Simulation summary

r²SCAN+rVV10 on rev-vdW-DF2 geometries run on bare Rh(111), ordered monolayer of the phosphonic acid C12H24F3O3P (R-PO(OH)2 → RPO3H* + ½ H2, R = 12,12,12-trifluorododecyl), 4.6 molecules per nm², 2 per cell (remark: not checked against measurements) finished: reaction energy per molecule (from the uncoated surface and the gas, negative if favourable) = -2.71 eV, work function of the uncoated surface = 5.25 eV
r2SCAN meta-GGA run on amorphous Ga-Zn oxide (Ga:Zn = 1:1), O atom (bonded to 2 Ga and 1 Zn; 3.77 Å from the defect) at interstitial H (charge -1; as a hydroxyl; nearest metals Ga at 2.5 Å, Zn at 2.6 Å, Zn at 2.7 Å, Ga at 2.7 Å and Ga at 3.6 Å) (remark: such values missed their lab check; a learned potential made the glass; metals trap two of the electrons; includes a lasting rearrangement of the glass) finished: quadrupole coupling C_Q of ¹⁷O = 5.67 MHz, field-gradient asymmetry η = 0.32
LAK ΔSCF on r²SCAN geometries run on amorphous indium-zinc oxide (1:2 In:Zn), O atom (neighbours Zn at 1.97 Å (which has 4 O), Zn at 1.98 Å (4 O), Zn at 2.02 Å (4 O), In at 2.16 Å (6 O)), defect-free, melt-quenched sample 3 (remark: not checked against measurements; a learned potential made the glass) finished: core-level O 1s binding-energy shift (relative to its element's mean in the defect-free film) = -0.10 eV
r2SCAN meta-GGA run on monoclinic ZrO2 in P21/c, N on O's site, on the O site with 3 Zr neighbours at a mean 2.09 Å, net spin 1 μB at charge +2 and 0 μB at charge +1, in a metastable form at charge +1 (remark: it has rearranged away from the named sites; one charge is never the lowest (negative U); the host also self-traps holes; such energies were too low in their lab check) finished: vertical photoionization energy (hole release from charge +2) = 2.60 eV
PBEsol on HSE06 geometries run on hafnium(IV) oxide (HfO2) in Pca2_1, C-C pair (C_{O}–C_{O}), charge +1, spin 1/2, on the O site with 4 Hf at a mean 2.18 Å and the O site with 4 Hf at a mean 2.18 Å, about C1 symmetry, nucleus: Hf with 6 O at 2.02 to 2.26 Å and 1 C at 2.43 Å, 2.43 Å from the atom with the most spin (remark: hardly checked against measurements for such a metal; the electron may be partly the host's own; the orbital term is left out, and may be large; the isotropic part lacks core polarization) finished: isotropic ¹⁷⁷Hf hyperfine coupling a = -8.14 MHz, axial ¹⁷⁷Hf hyperfine coupling b (A∥ = a + 2b) = -0.45 MHz
r2SCAN meta-GGA run on a-In–Ga–Zn–O with cation ratio In:Ga:Zn = 1:4:1, O atom (bonded to 2 Ga and 2 Zn; 3.78 Å from the defect) at interstitial H (charge +1; as a hydroxyl; nearest metals Ga at 2.3 Å, Zn at 2.4 Å, Zn at 2.4 Å, Ga at 2.7 Å and Ga at 3.0 Å) (remark: such values missed their lab check; a learned potential made the glass) finished: quadrupole coupling C_Q of ¹⁷O = 2.99 MHz, field-gradient asymmetry η = 0.77
PBEsol on r²SCAN geometries run on initially bare α-quartz SiO2(0001), closed by siloxane bridges, then modified (added HCl: 7.0 per nm²), recoil ejection of HCl from the surface, kick along the outward normal to the group HCl as a whole, which has no covalent bonds to the surface and whose Cl is outermost, 1.44 nm² cell at 0 K (remark: not checked against measurements) finished: frozen-atom removal energy (to take neutral HCl far away with every atom frozen) = 0.31 eV
rev-vdW-DF2//r²SCAN+rVV10 run on bare Ir(100) following nitrogen adsorption, 13.6 × 10¹⁴ cm⁻² N added, reaction NH3(g) → N(surface) + 3/2 H2(g), surface area of 1.18 nm² per cell (remark: r2SCAN+rVV10 missed its lab check; a rebuilt layer, which a real surface needn't reach) finished: mean reaction energy (from zero up to this coverage) = 1.21 eV